Calculated properties

Task: estimate the r2SCAN+rVV10 result for GaInCo$_{4}$Y$_{4}$ (space group C2).
Answer: near-Fermi-level density of states (DOS, window half-width ≈ 0.4 eV) 0.794 states/eV per atom, spin polarisation in the vicinity of the Fermi level -25.27 %, largest on-site spin moment 0.977 μ_B and alloy formation enthalpy from the C2/c parent compounds Y$_{2}$Co$_{2}$Ga and Y$_{2}$Co$_{2}$In 5.402 meV per atom

Task: estimate the r2SCAN+SOC result for AuCuO$_{2}$ (space group I4$_{1}$22).
Answer: near-Fermi-level density of states (DOS, window half-width ≈ 0.4 eV) 0.467 states/eV per atom